Computed values

NaMg5Ni2O8 (space group C2/m); r2SCAN+U (remark: the magnetic order is undecided); maximum local magnetic moment: 1.69 μB; J_s: 0.23 T; E(lowest non-FM order) − E(FM): 1 meV per magnetic atom
Bi2Ni2O5 (space group P-1); r2SCAN+U+rVV10; maximum local magnetic moment: 1.67 μB; J_s: 0.00 T; E(lowest non-FM order) − E(FM): -55 meV per magnetic atom
CrMoF7 (space group C2221); r2SCAN+U+rVV10; maximum local magnetic moment: 2.38 μB; J_s: 0.00 T; E(lowest non-FM order) − E(FM): -19 meV per magnetic atom
YV5Co3 (space group Pmm2); r2SCAN; maximum local magnetic moment: 1.66 μB; J_s: 0.07 T; magnitude of the spin polarisation of the Fermi-level density of states: 1 %; E(lowest non-FM order) − E(FM): -10 meV per magnetic atom
La2TiAu4O2 (space group I4/mmm); r2SCAN; maximum local magnetic moment: 0.62 μB; E(lowest non-FM order) − E(FM): -8 meV per magnetic atom
Heusler TiMnCo2 (space group Fm-3m); r2SCAN; maximum local magnetic moment: 3.35 μB; J_s: 1.17 T; magnitude of the spin polarisation of the Fermi-level density of states: 84 %; E(lowest non-FM order) − E(FM): 163 meV per magnetic atom
Mn3CH (space group C2); r2SCAN; maximum local magnetic moment: 2.90 μB; J_s: 0.00 T; magnitude of the spin polarisation of the Fermi-level density of states: 0.00 %; E(lowest non-FM order) − E(FM): -19 meV per magnetic atom
Ni4Pd4CuCd (space group P4/mmm); r2SCAN (remark: the magnetic order is undecided); maximum local magnetic moment: 0.90 μB; J_s: 0.33 T; magnitude of the spin polarisation of the Fermi-level density of states: 50 %; E(lowest non-FM order) − E(FM): 0.7 meV per magnetic atom